According to r²SCAN, solute Mn at the Σ9 (111)/(-1-15) asymmetric grain boundary ([1-10] tilt axis) in fcc copper (solute replacing Cu at 3.2 Å from the GB plane, coverage of 1 atom per 1.00 nm²) (remark: this method missed its lab check) has a segregation energy from a substitutional site in bulk Cu (negative if bound) of -0.15 eV.
At the r²SCAN+rVV10 level, one H2 molecule in TiSi₂O₆ with an amorphous structure (remark: not checked against measurements; a learned potential made the glass; in some cells counted from a lower form of the glass) shows a barrier to diffusion (highest point of the easiest path through the glass, relative to the lowest site, median over 5 cells) of 0.48 eV and a barrier to diffusion with zero-point energy (highest point of the easiest path through the glass, relative to the lowest site, median over 5 cells) of 0.54 eV.
According to HSE06 on r²SCAN geometries, an In atom (bonded to 5 O at 2.02 to 2.30 Å) (the higher in coupling of 2 such) in a-InZnO (In:Zn = 1:1) (no defects, quench #1) (remark: such values missed their lab check, which had only other elements; a learned potential made the glass) has a quadrupole coupling C_Q of ¹¹⁵In of -191 MHz.
According to GGA-PBEsol, Ni in an interstitial position in monoclinic Ga₂O₃ (ground-state configuration along the migration path) (remark: a rival form or path lies close; not checked against measurements) has a relaxation volume (charge +1, Fermi level at the valence band top) of 10.6 Å³ and a relaxation volume (charge +1, Fermi level at the conduction band bottom) of 17.9 Å³.